Calculated properties

## rock-salt TiC in Fm-3m, Ag substituting for Ti, 1 in 16
SevenNet-l3i5 (machine-learned potential) results
substitution energy: 6.48 eV

## Al<sub>2</sub>Ga<sub>4</sub>P<sub>3</sub>Sb<sub>3</sub> in Pm, #6, zinc-for-gallium substitution (next to 1 P and 3 Sb), site fraction 1/8
LDA results
remark: doubtful: it includes the strain energy of another functional's geometry
substitution energy: 0.36 eV

## WMo3S2Te6 in Pm, Nb substituting for Mo (site 3 of 3), 1 in 6
mBEEF results
remark: doubtful: it includes the strain energy of another functional's geometry
substitution energy: -0.87 eV

## AsFe<sub>2</sub>PSr in I4mm, #107, tin-for-arsenic substitution, site fraction 1/5
r2SCAN+SOC results
substitution energy: 1.97 eV